r2SCAN meta-GGA predicts that Te substituting for S (site 1 of 3) in a sheet of Hf2Pt2S3Se5 (1 in 9) has an electron affinity of 5.01 eV.
GGA-PBEsol gives BaSiSr(100) surface (Pnma) (12.6-Å-thick slab) an electron affinity of 1.74 eV.
HSE06+D3 gives a nanosheet of cadmium(II) bromide (CdBr₂) (R-3m) (3-layer) an electron affinity of 3.87 eV.
HISS gives Bi₂O₆U(10-10) surface (P-3m1) (10.0-Å-thick slab) an electron affinity of 3.74 eV.
SCAN+rVV10 gives BeHg₅Te₆(010) surface (Cm) (13.5-Å-thick slab) an electron affinity of 4.47 eV.
GGA-PBEsol gives Bi₂S₂Se(010) surface (Immm) (13.8-Å-thick slab) an electron affinity of 4.40 eV.
HISS gives the (001) surface of Sr2SiO4 (Fddd) (16.1 Å film) an electron affinity of 1.69 eV.
BEEF-vdW predicts that a nanosheet of PtSe₈Sn₂Zr (C2) (2-layer) has an electron affinity of 5.22 eV.
r²SCAN+D3(BJ) predicts that a nanosheet of 4H-lead diiodide (4-layer) has an electron affinity of 3.76 eV.
HSE06 hybrid DFT gives Cs₂S₄SrZn₂(010) surface (C2/m) (6.1-Å-thick slab) an electron affinity of 2.34 eV.
HSE03 predicts that the (0001) surface of MgCoO3 (R-3) (13.5 Å film) has an electron affinity of 7.58 eV.
r²SCAN+rVV10 gives a sheet of CoAlCl6 (C2) (2 layers) an electron affinity of 5.50 eV.
HSEsol predicts that a nanosheet of CrISe (Pmmn) (2-layer) has an electron affinity of 5.16 eV.
HSE06 hybrid DFT predicts that the (001) surface of Pb2SnS3 (Immm) (12.4 Å film) has an electron affinity of 2.89 eV.
GGA-PBEsol gives the (100) surface of BaCaZnP2 (Cmc21) (4.2 Å film) an electron affinity of 1.54 eV.
HSE06 hybrid DFT gives the (010) surface of Sr2YTaO6 (P21/c) (5.9 Å film) an electron affinity of 1.49 eV.